First-principles data

shorted metal-ferroelectric-metal structure of Pca2_1 ZrO$_{2}$(001) with Mo(110) as top and bottom electrodes, ferroelectric thickness 8 cation layers, mismatch strain applied to the bcc Mo metal, abrupt junctions, one domain, P referred to centrosymmetric cubic fluorite by RPBE on r2SCAN+rVV10 geometries (remark: the same calculation in HSE06 missed its lab check) → φ$_{Bn}$ at the interface where P points from the electrode into the film 1.30 eV, electron injection barrier at the electrode to which the polarization points 1.11 eV, Schottky barrier for holes Φ$_{Bp}$ (P away from the contact) 2.65 eV, hole injection barrier at the electrode to which the polarization points 2.84 eV
tetragonal BaTiO$_{3}$(001) thin film (space group P4mm) with chromium (001) top and bottom electrodes shorted together, 17 cation planes thick, ending in BaO, bcc Cr strained to fit the film, abrupt single-domain model, polarity named as it started by PBEsol with a finer k-mesh on r2SCAN+rVV10 geometries (remark: the same calculation in HSE06 missed its lab check; the film lost most of its polarization as it relaxed; carriers spilled into the film in r2SCAN+rVV10, so barriers and fields reflect a pinned band edge, not the interface; rough, as the potential in the film isn't linear) → φ$_{Bn}$ at the interface where P points from the electrode into the film -0.46 eV, electron injection barrier at the electrode to which the polarization points -0.48 eV, Schottky barrier for holes Φ$_{Bp}$ (P away from the contact) 2.21 eV, hole injection barrier at the electrode to which the polarization points 2.23 eV
short-circuited metal-ferroelectric-metal capacitor of P4mm PbZr$_{0.5}$Ti$_{0.5}$O$_{3}$(001) with SrO-terminated SrMoO$_{3}$(001) as the metal, 17 cation planes thick, ending in (Zr,Ti)O2, ordered alloy, cubic perovskite SrMoO3 strained to fit the film, abrupt single-domain model by PBEsol with a finer k-mesh on r2SCAN+rVV10 geometries (remark: the same calculation in HSE06 missed its lab check; carriers spilled into the film in r2SCAN+rVV10, so barriers and fields reflect a pinned band edge, not the interface) → φ$_{Bn}$ at the interface where P points from the electrode into the film 1.05 eV, electron injection barrier at the electrode to which the polarization points -0.40 eV, Schottky barrier for holes Φ$_{Bp}$ (P away from the contact) 1.37 eV, hole injection barrier at the electrode to which the polarization points 2.82 eV
hexagonal wurtzite AlN(0001) slab between the O-terminated (100) surfaces of two IrO$_{2}$ electrodes shorted together, single-domain film, 8 cation layers, strained rutile IrO$_{2}$ contacts lattice-matched to the film by RPBE on r2SCAN+rVV10 geometries (remark: the same calculation in HSE06 missed its lab check; an electrode reconstructed; an interface reacted) → φ$_{Bn}$ at the interface where P points from the electrode into the film 3.09 eV, electron injection barrier at the electrode to which the polarization points 2.84 eV, Schottky barrier for holes Φ$_{Bp}$ (P away from the contact) 1.24 eV, hole injection barrier at the electrode to which the polarization points 1.49 eV
slab of Pca2_1 ZrO$_{2}$(111) in contact on both sides with the (111) surface of short-circuited copper electrodes, 6 cation layers, mismatch taken up by straining the fcc Cu, abrupt interfaces, no domain walls, P = 0 taken at cubic fluorite by LDA on r2SCAN+rVV10 geometries (remark: the same calculation in HSE06 missed its lab check; the electrode is strained by up to 5.3%) → φ$_{Bn}$ at the interface where P points from the electrode into the film 1.24 eV, electron injection barrier at the electrode to which the polarization points 1.08 eV, Schottky barrier for holes Φ$_{Bp}$ (P away from the contact) 2.56 eV, hole injection barrier at the electrode to which the polarization points 2.71 eV
short-circuited VN(111)/Hf$_{0.5}$Zr$_{0.5}$O$_{2}$(001)/VN(111) capacitor with a polar Pca2_1 film and V-terminated electrodes, ordered alloy, 8 cation layers thick, VN (NaCl structure) strained to the film's in-plane lattice, single-domain state, abrupt interfaces, polarization zero at cubic fluorite by HSE06 band edges on the r2SCAN+rVV10 line-up (remark: this method missed its lab check) → φ$_{Bn}$ at the interface where P points from the electrode into the film 1.68 eV, electron injection barrier at the electrode to which the polarization points 2.00 eV, Schottky barrier for holes Φ$_{Bp}$ (P away from the contact) 4.09 eV, hole injection barrier at the electrode to which the polarization points 3.78 eV
tetragonal KNbO$_{3}$(001) thin film (space group P4mm) with palladium (001) top and bottom electrodes shorted together, monodomain ferroelectric of 16 cation planes, NbO$_{2}$ facing the bottom electrode and KO the top, fcc Pd epitaxially strained to it, atomically sharp interfaces, up-polarized after the down state reversed spontaneously by RPBE on r2SCAN+rVV10 geometries (remark: the same calculation in HSE06 missed its lab check; carriers spilled into the film in r2SCAN+rVV10, so barriers and fields reflect a pinned band edge, not the interface) → φ$_{Bn}$ at the interface where P points from the electrode into the film -0.10 eV, electron injection barrier at the electrode to which the polarization points 0.35 eV, Schottky barrier for holes Φ$_{Bp}$ (P away from the contact) 1.75 eV, hole injection barrier at the electrode to which the polarization points 1.30 eV
short-circuited metal-ferroelectric-metal capacitor of P4mm PbTiO$_{3}$(001) with RuO$_{2}$-terminated SrRuO$_{3}$(001) as the metal, 17 cation planes thick, ending in PbO, cubic perovskite SrRuO3 strained to fit the film, abrupt single-domain model, with Ba in place of all the outermost cations at its top interface, polarized away from the top interface by LDA on r2SCAN+rVV10 geometries (remark: the same calculation in HSE06 missed its lab check; sensitive to spin; a band edge is near the Fermi level in r2SCAN+rVV10, so carriers may spill into the film) → φ$_{Bn}$ at the interface where P points from the electrode into the film 1.19 eV, electron injection barrier at the electrode to which the polarization points -0.11 eV, Schottky barrier for holes Φ$_{Bp}$ (P away from the contact) 0.37 eV, hole injection barrier at the electrode to which the polarization points 1.67 eV
shorted metal-ferroelectric-metal structure of Pca2_1 Hf$_{0.5}$Zr$_{0.5}$O$_{2}$(001) with Mo(110) as top and bottom electrodes, 8 cation planes thick, ordered alloy, bcc Mo strained to fit the film, single domain, polarization counted from cubic fluorite, with Si in place of all the outermost cations at its top interface, polarized away from the top interface by PBEsol on r2SCAN+rVV10 geometries (remark: the same calculation in HSE06 missed its lab check) → φ$_{Bn}$ at the interface where P points from the electrode into the film 1.27 eV, electron injection barrier at the electrode to which the polarization points 1.24 eV, Schottky barrier for holes Φ$_{Bp}$ (P away from the contact) 2.81 eV, hole injection barrier at the electrode to which the polarization points 2.84 eV
a shorted capacitor of wurtzite AlN (0001) between Al(110) electrodes, 8 cation planes thick, fcc Al strained to fit the film, abrupt single-domain model by LDA on r2SCAN+rVV10 geometries (remark: the same calculation in HSE06 missed its lab check) → φ$_{Bn}$ at the interface where P points from the electrode into the film 2.05 eV, electron injection barrier at the electrode to which the polarization points 2.09 eV, Schottky barrier for holes Φ$_{Bp}$ (P away from the contact) 2.27 eV, hole injection barrier at the electrode to which the polarization points 2.23 eV
Pt(111)/wz-Al$_{0.67}$Sc$_{0.33}$N(0001)/Pt(111) heterostructure under short-circuit conditions, 8 cation planes thick, ordered alloy with zigzag chains of the rarer cation, fcc Pt strained to fit the film, single domain, with 1 N added for each outermost cation at its top interface, polarized toward the top interface by PBEsol with a finer k-mesh on r2SCAN+rVV10 geometries (remark: the same calculation in HSE06 missed its lab check) → φ$_{Bn}$ at the interface where P points from the electrode into the film 1.45 eV, electron injection barrier at the electrode to which the polarization points 1.43 eV, Schottky barrier for holes Φ$_{Bp}$ (P away from the contact) 1.30 eV, hole injection barrier at the electrode to which the polarization points 1.31 eV
a shorted capacitor of polar (Pca21) Hf0.5Zr0.5O2 (111) between Ru(0001) electrodes, 6 cation planes thick, ordered alloy, hcp Ru strained to fit the film, abrupt single-domain model, polarization counted from cubic fluorite, with 1 O removed for each outermost cation at its top interface, polarized toward the top interface by r2SCAN+rVV10 (remark: the same calculation in HSE06 missed its lab check) → φ$_{Bn}$ at the interface where P points from the electrode into the film 1.72 eV, electron injection barrier at the electrode to which the polarization points 1.43 eV, Schottky barrier for holes Φ$_{Bp}$ (P away from the contact) 2.85 eV, hole injection barrier at the electrode to which the polarization points 3.15 eV